Within PBEsol, La2CuAuZn4Ge2 [Amm2] is found to have a crystal density of 8.303 g/cc, a mean NN distance of 2.594 Å, a unit-cell edge length a of 5.967 Å, a b-axis length of 5.968 Å, a unit-cell edge length c of 10.62 Å and an average distance between Au and its 5 nearest neighbours of 2.567 Å. When unstrained GaN (zincblende, F-43m) is measured, the density is 6.095 g/cm³. zinc-blende gallium(III) nitride [F-43m] (biaxially strained by -0.8% in the (001) plane) was studied in r2SCAN, where its crystal density equals 6.123 g/cc, its mean NN distance equals 1.947 Å, its min. Ga–1NN distance equals 1.947 Å, its d_max from Ga to its first coordination shell equals 1.947 Å and its strain component in the direction normal to (001) equals 0.870 %.